r2SCAN on r2SCAN+rVV10 geometries run on glassy Si4O5N2, one H2O molecule, at one cell's bottleneck, in a ring of 7 Si, 3 N and 4 O atoms, centred 2.07 Å from the nearest atom of the undisturbed glass, closest contact H to O 1.73 Å (remark: not checked against measurements; a learned potential made the glass; for the intact gas, which may also react with the glass; a lower path may be missing) finished: barrier to permeation (highest point of the easiest path through the glass, relative to the free gas) = 1.17 eV, barrier to diffusion (highest point of the easiest path through the glass, relative to the lowest site) = 1.66 eV
HSE06 on r2SCAN geometries run on amorphous indium-gallium oxide (2:1 In:Ga), O atom (bonded to 2 In and 2 Ga; 3.50 Å from the defect) at an O vacancy (charge +2; the missing O was bonded to 2 In and 2 Ga; nearest metals In at 1.8 Å, Ga at 2.1 Å, In at 2.2 Å, Ga at 2.6 Å and Ga at 3.4 Å) (remark: such values missed their lab check; a learned potential made the glass; includes a lasting rearrangement of the glass) finished: quadrupole coupling C_Q of ¹⁷O = -3.16 MHz
hybrid DFT (HSE06) run on IGZO (InGaZnO4) in No. 10, aluminum-lithium pair (Al_Zn–Li_Zn), cation-ordered cell, M = 1 μB at charge +1, M = 0 μB at charge 0 finished: mass-weighted displacement ΔQ between the charge states (+1/0) = 4.20 amu^½ Å, largest displacement of an atom between the charge states (+1/0) = 0.32 Å
DFT (r2SCAN) run on A-type lanthanum oxide, silicon-hydrogen pair (Si_La–H_i), charge +2, atom: O with 5 La at 2.40 to 2.79 Å, 3.7 Å from the defect finished: Bader charge of O (ground state) = -1.40 e, change in the Bader charge of O (from the perfect crystal) = 0.04 e
PBEsol on HSE06 geometries run on cubic gallium phosphide, gallium antisite on the phosphorus site, charge -1, spin 1/2, about Cs symmetry, nucleus: P with 4 Ga at 2.35 to 2.41 Å, 3.78 Å from the atom with the most spin, mean of 2 alike (remark: the isotropic part lacks core polarization; in a test radical the isotropic part was over 25% off the all-electron value) finished: isotropic ³¹P hyperfine coupling a = 57.7 MHz, axial ³¹P hyperfine coupling b (A∥ = a + 2b) = 17.0 MHz
rev-vdW-DF2 run on the reaction CH3OH* → CH3O* + H* on Ru(0001) precovered with 11.8 O per nm², 1.02 nm² cell finished: O-H distance in the transition state (breaking bond) = 1.54 Å, magnitude of the transition state's imaginary frequency (rigid slab) = 910 cm-1, net Bader charge on the adsorbate in the transition state = -0.25 e, zero-point correction to the forward barrier = -0.23 eV
hybrid DFT (HSE06) run on cubic yttrium oxide in No. 206, aluminum-silicon pair (Al_Y–Si_Y), charge 0, spin 1/2, on the Y site with 6 O at a mean 2.28 Å and the Y site with 6 O at a mean 2.28 Å, about C1 symmetry, nucleus: O with 4 Y at 2.22 to 2.37 Å, 2.37 Å from the atom with the most spin (remark: this charge is never the stable one) finished: principal ¹⁷O hyperfine value (smallest in size) = -13.6 MHz, principal ¹⁷O hyperfine value (middle in size) = -14.0 MHz, principal ¹⁷O hyperfine value (largest in size) = -22.8 MHz, core-polarization part of the isotropic ¹⁷O hyperfine coupling = 1.89 MHz
rev-vdW-DF2 run on incoming N atom adsorbed on Ir(111) with 5.8 N per nm² already on the surface, in-plane cell area 1.03 nm² (remark: this method missed its lab check on clean surfaces) finished: formation energy (against NH3(g) and H2(g)) = 1.41 eV, change in adsorption energy from the clean surface (positive if weaker) = 0.92 eV
DFT (r2SCAN) run on B diffusion along the coincidence interface of Rh(111) with β-Si3N4(0001), matched at 25:3 surface cells, rotated by 30°, Si3N4 strained by 2% and 2% (remark: this method missed its lab check; an idealized interface) finished: migration barrier of the interstitial B (along [-101]) = 1.40 eV, migration barrier of the interstitial B (along [1-21]) = 1.40 eV
HSE06 on r2SCAN geometries run on amorphous gallium-zinc oxide (5:1 Ga:Zn), Ga atom (bonded to 4 O; 3.85 Å from the defect) at an O vacancy holding one H (charge +1; as H on metal; the missing O was bonded to 2 Ga and 1 Zn; nearest metals Ga at 2.0 Å, Ga at 2.0 Å, Zn at 2.6 Å, Ga at 3.1 Å and Ga at 3.3 Å) (remark: such values missed their lab check; a learned potential made the glass) finished: quadrupole coupling C_Q of ⁷¹Ga = 21.1 MHz
r2SCAN+rVV10 run on Pbcn HfO2 (010), water chemical potential of -1.5 eV referenced to the isolated H2O molecule at 0 K, most stable termination found (remark: not checked against measurements) finished: water coverage = 3.9 H2O per nm²
r2SCAN+rVV10 run on bare GaAs(110), etch step CH3F(g) → CH3 (on 1 As) + F (on 1 Ga) (CH3F breaking its C-F bond), 1.35 nm² cell finished: change in the cell's outward dipole (at the transition state, from the surface before the step) = 0.08 e Å, change in the cell's outward dipole (with the products adsorbed, from the surface before the step) = -0.05 e Å
rev-vdW-DF2 run on MoOCl3 on the (110) surface of molybdenum precovered with 7.1 CH3 species per nm², in-plane cell area 1.12 nm² (remark: this method missed its lab check on clean surfaces; the layer rearranges into a higher form than its reference, and a lower one may exist; an adsorbed state may be short-lived; it may split as it lands) finished: change in adsorption energy from the clean surface (positive if weaker) = 2.62 eV
r2SCAN+rVV10 on rev-vdW-DF2 geometries run on clean rutile TiO2(110), ordered monolayer of the carboxylic acid C19H38O2 (R-COOH → RCOO* + H*, R = octadecyl, H* on a surface anion) (remark: this kind of calculation missed its lab check; sensitive to the slab's thickness; at one density or more, not every molecule is bonded to the surface; at one density or more, protons moved, so the layer isn't quite the equation's product) finished: packing density with the lowest energy per molecule (out of 2.61, 3.49 and 5.23) = 2.61 molecules/nm²
r2SCAN+rVV10 run on hydroxylated α-Al2O3(0001) surface with 15.3 bridging OH groups per nm², C atom (in C8H17Cu2N2; bonded to 3 H and C; C-C 1.51 Å) of the adsorbed product of the step O-H* + [Cu(iPr-amd)]2 → O-Cu2(iPr-amd)* + HiPr-amd (iPr-amd = N,N'-diisopropylacetamidinato), 0.73 nm⁻² coverage (remark: the product may have lower forms) finished: bond length C-H = 1.09 Å, height above the adsorbate-free surface's top heavy atom = 5.5 Å
DFT (r2SCAN) run on NbSi2 in P6222, Co migration by the vacancy mechanism, on Si's site, paired with a vacancy of Si finished: Bader charge of Co (at the transition state) = -0.26 e, magnetic moment of Co (at the transition state) = 1.56 μB, relaxation volume (at the transition state) = 2.2 Å³, shortest Co-Si distance (at the transition state) = 2.33 Å, shortest Co-Nb distance (at the transition state) = 2.64 Å
rev-vdW-DF2//r2SCAN+rVV10 run on β-phase Si3N4 (0001) surface functionalized with fluorine at 6.0 atoms/nm² and NH at 6.0 groups/nm², etch step (*N)SiF3 + HCl(g) → *NH + SiClF3(g) (HCl breaking the last Si-N back bond; once the site has reacted with 2 HF), simulation cell of 1.50 nm² (remark: r2SCAN+rVV10 missed its lab check on barriers) finished: activation barrier (from the adsorbed state) = 1.25 eV, transition-state energy (relative to the separated reactants) = 0.99 eV, reverse barrier (from the adsorbed products) = 1.56 eV
r2SCAN+rVV10//rev-vdW-DF2 run on WOCl4* + Si* → WOCl3* + SiCl* step on Si-terminated tetragonal WSi2(112) bearing a Si precoverage of 14.5 atoms per nm², in-plane cell area 1.24 nm² (remark: this method puts whole depositions too far uphill; the surface itself rearranges; the layer rearranges into a lower form than its reference; the search may have missed a lower arrangement of the layer) finished: reaction energy (each species adsorbed separately) = -1.05 eV
DFT (r2SCAN) run on amorphous In-Ga-Zn oxide (In:Ga:Zn = 1:3:2), O atom (bonded to 2 Ga and 1 Zn; 2.94 Å from the defect) at an O vacancy (charge +2; the missing O was bonded to 1 In and 2 Ga; nearest metals In at 2.2 Å, Ga at 2.4 Å, Ga at 2.8 Å, Ga at 2.9 Å and Zn at 3.0 Å) (remark: not checked against measurements; a learned potential made the glass; without the cell's charged background, about 0.2 eV higher per unit of positive charge; with the core hole its sign may differ) finished: initial-state O 1s binding-energy shift (relative to its element's mean in the defect-free film) = 0.04 eV, initial-state O 1s binding-energy shift (relative to the same atom without the defect) = 0.06 eV
DFT (r2SCAN) run on amorphous In-Zn oxide (In:Zn = 1:5), O atom (bonded to 2 In and 2 Zn at 1.97 to 2.31 Å), defect-free, quenched sample 3 (remark: such values missed their lab check; a learned potential made the glass) finished: quadrupole coupling C_Q of ¹⁷O = 3.04 MHz, field-gradient asymmetry η = 0.55
rev-vdW-DF2 with HSE06 band edges run on B-niobium pentoxide, interstitial gold atom, Δμ_i = 0 for all elements, relative to the elemental phases (remark: a lower state may be missing; not checked against measurements) finished: formation energy with Fermi level in mid gap = 2.32 eV, most stable charge with Fermi level in mid gap = 1 e
DFT (r2SCAN) run on amorphous In-Ga-Zn-O (In:Ga:Zn = 3:1:1), O atom (bonded to 1 In and 2 Ga; 3.56 Å from the defect) at interstitial H (charge -1; as H on metal; nearest metals Zn at 1.6 Å, Ga at 1.8 Å, In at 3.1 Å, In at 3.3 Å and In at 3.3 Å) (remark: not checked against measurements; a learned potential made the glass; usually not the lowest form at this charge; without the cell's charged background, about 0.2 eV higher per unit of positive charge; with the core hole its sign may differ) finished: initial-state O 1s binding-energy shift (relative to its element's mean in the defect-free film) = -0.38 eV, initial-state O 1s binding-energy shift (relative to the same atom without the defect) = -0.04 eV
PBEsol on r2SCAN+rVV10 geometries run on a free-standing (011) film of 4 cation layers cut from polar orthorhombic (Pca21) Hf0.5Zr0.5O2, polar axis c, Hf and Zr in alternate planes, with 3 H2O taken up on each face and 1 × (H⁺ taken off on the positive face and H⁺ added on the negative face) per 37 Å² cell (remark: not checked against measurements) finished: surface energy (mean of both faces, relative to the crystal and free H2O at 0 K) = -0.27 J/m², energy relative to the bulk monoclinic (P21/c) phase and free H2O at 0 K = -103.6 meV per cation
RPBE ΔSCF on r2SCAN+rVV10 geometries run on bare C54-TiSi2(001), surface Si atom (bonded to 3 Ti, and to O of the adsorbate; 0.1 Å above the adsorbate-free surface's top heavy atom) beside reacted MoOCl4 (split into Cl2Mo (on Si and Ti), O (on Si and Ti) and 2 × Cl (on Ti)), coverage 0.64 per nm² (remark: its lab check passed, but had no case like this; the thin slab distorts; the surface is metastable, as it has a lower form; other products may be lower) finished: core-level Si 2p3/2 binding energy (from the Fermi level, calibrated to one measured line) = 99.92 eV, core-level Si 2p3/2 binding-energy shift (relative to the substrate's own line) = 0.84 eV
RPBE//r2SCAN+rVV10 run on bare (10-10) surface of wurtzite ZnO, reaction N2H4 → NHNH2* + H* (dissociative adsorption), A = 1.34 nm² per surface cell (remark: not checked against measurements) finished: adsorption energy before reaction (negative if bound) = -1.09 eV, reaction energy (from the separated reactants to the product) = -0.95 eV
LC-ωPBE run on Ga dangling bond back-bonded to three N atoms near the SiO2/GaN(1-100) interface, 0.7 Å into the GaN from interface 2, total charge 0, reaction: Ga• + HF → Ga-F + H (remark: one path at one site in one model; an end point may not be fully relaxed; not checked against measurements) finished: energy of the initial state relative to the neutral dangling bond alone and HF in the gas = 0.07 eV, energy of the final state relative to the neutral dangling bond alone and HF in the gas = 0.71 eV, reaction energy from separated reactants to separated products = 0.58 eV
optB86b-vdW run on ZrSSe/PtSe2 van der Waals bilayer in AbC BcA stacking, upper ZrSSe layer with Se facing PtSe2, S facing vacuum and Zr in between, stacking written from the bottom layer up, anion sites capitalized, lattice mismatch fully accommodated by strain (remark: not checked against measurements; sensitive to the choice of valence shells) finished: energy relative to AbC AbC stacking = 34.20 meV per unit cell, interlayer spacing between the facing atomic planes = 3.100 Å
r2SCAN+rVV10 run on Gd- and F-doped o-HfO2 (Pca2₁), Gd on 6.25% of cation sites and F on 3.12% of anion sites, zero external stress, single Hf30Gd2O62F2 SQS cell, lowest-lying free (unconstrained) switching path found, 32-f.u. cell (remark: 4f levels left out) finished: volume per cation site (at the transition state) = 33.41 Å³, calculated band gap (at the transition state) = 4.86 eV
r2SCAN molecular dynamics run on WSe2 monolayer, one impact of a neutral 25 eV Ar atom, normal incidence, on a line 1.12 Å from Se at the top and 1.16 Å from W 1.7 Å below the top, slab at 0 K, depth measured down from the highest host atom, negative above it (remark: one trajectory, not a mean) finished: gain in potential energy (at 59.8 fs) = 12.21 eV, gain in potential energy (at 75 fs) = 9.94 eV, gain in potential energy (at 88.1 fs) = 10.43 eV, gain in potential energy (at 112.3 fs) = 12.43 eV, gain in potential energy (at 124.1 fs) = 12.90 eV, gain in potential energy (at 165.2 fs) = 11.60 eV
LAK on r2SCAN geometries run on amorphous gallium-zinc oxide (2:1 Ga:Zn), Ga atom (bonded to 5 O; 3.51 Å from the defect) at interstitial H (charge -1; as a hydroxyl; nearest metals Ga at 2.4 Å, Ga at 2.6 Å, Ga at 2.8 Å, Ga at 2.9 Å and Ga at 3.1 Å) (remark: such values missed their lab check; a learned potential made the glass; metals trap two of the electrons) finished: quadrupole coupling C_Q of ⁷¹Ga = 20.2 MHz
ωB97M-V//ωB97X-D3(BJ) run on the gas-phase protolysis SiH2(N(CH3)2)(OCH3) + CH3OH → SiH(N(CH3)2)(OCH3)2 + H2 finished: reaction enthalpy at 298 K = -110.5 kJ/mol, Gibbs energy of reaction at 100 °C and 1 bar = -92.6 kJ/mol, Gibbs energy of reaction at 200 °C and 1 bar = -87.6 kJ/mol, Gibbs energy of reaction at 300 °C and 1 bar = -82.8 kJ/mol, Gibbs energy of reaction at 400 °C and 1 bar = -78.2 kJ/mol
hybrid DFT (HSE06) run on Ga vacancy near the interface of coherently strained Al0.5Ga0.5N on GaN(0001), 1.0 Å into GaN from interface 1, Ga-polarity (0001) face of GaN touching Al0.5Ga0.5N, 4 bonds to N (remark: one site in one model; a metastable level; the defect moves or rebonds away from this site; a broken-symmetry spin state; this method missed its lab check; includes rebonding) finished: vertical level above valence band of GaN (charge +2 to +1) = 2.00 eV, relaxation energy after the vertical transition (charge +2 to +1) = 1.15 eV, mass-weighted displacement ΔQ between the charge states (+2/+1) = 11.9 amu^½ Å